DFT results

Mo1 Nb1 Pt1 Ti1 [F-43m] was studied in BEEF-vdW, where its mean atomic volume equals 16 Å³/atom. Mo1 V2 W1 [Pmmm] was studied in mBEEF, where its mean atomic volume equals 14 Å³/atom. Co1 Nb1 Ru1 Si2 [I-4m2] was studied in HSE06, where its mean atomic volume equals 14 Å³/atom. Hg1 I4 Mg2 [R-3m] was studied in r²SCAN+rVV10, where its mean atomic volume equals 35 Å³/atom.